DFT results

Within HSE06 hybrid DFT, a pair made of a Mg-for-Hf substitution and an O vacancy defect in o-HfO$_{2}$ (Pca2$_{1}$) (charge -1, spin 1/2, on the O site with 3 Hf at a mean 2.10 Å, about C1 symmetry, nucleus: O with 3 Hf at 2.06 to 2.15 Å and 1 Mg at 2.47 Å, 4.18 Å from the atom with the most spin) (remark: the electron may be partly the host's own) is found to have a principal ¹⁷O hyperfine value (smallest in size) of -13.1 MHz, a principal ¹⁷O hyperfine value (middle in size) of -13.2 MHz, a principal ¹⁷O hyperfine value (largest in size) of -18.3 MHz and a core-polarization part of the isotropic ¹⁷O hyperfine coupling of 1.08 MHz.
A Ca-for-Al substitution in alpha-Al$_{2}$O$_{3}$ (charge +2, spin 3/2, about C3 symmetry, nucleus: O with 3 Al at 1.87 to 1.95 Å, 1 O at 2.14 Å and 1 Ca at 2.16 Å, 2.14 Å from the atom with the most spin, mean of 3 alike) was studied in HSE06 hybrid DFT (remark: the ground state is unsure), where its principal ¹⁷O hyperfine value (smallest in size) equals 3.29 MHz, its principal ¹⁷O hyperfine value (middle in size) equals 3.35 MHz, its principal ¹⁷O hyperfine value (largest in size) equals -70.8 MHz and its core-polarization part of the isotropic ¹⁷O hyperfine coupling equals 20.6 MHz.